First-principles data

Compound, Space group, System, Method, Remark, Result
WN2, P-6m2, -, r²SCAN, without LO-TO splitting, highest phonon wavenumber at q = 0 (without LO–TO splitting) 1083 1/cm
NiAs-type NiBi, P63/mmc, -, GGA-PBE, -, N(E) within ~0.2 eV of EF 0.675 states/eV per atom; average electron speed at the Fermi level 5.947 10⁵ m/s
Ba₂YInSe₅, "Cmc2₁, #36", "+4.5% (001) biaxial strain, out-of-plane dimension fixed", GGA-PBEsol, -, hole effective mass mh* harmonically averaged over directions 0.564 m_0; mean in-plane stress σ∥ (positive = tensile) 3.297 GPa
Ba₂SbTaO₆, "P4/mmm, #123", -, SCAN, -, N(E) within ~0.2 eV of EF 0.109 states/eV per atom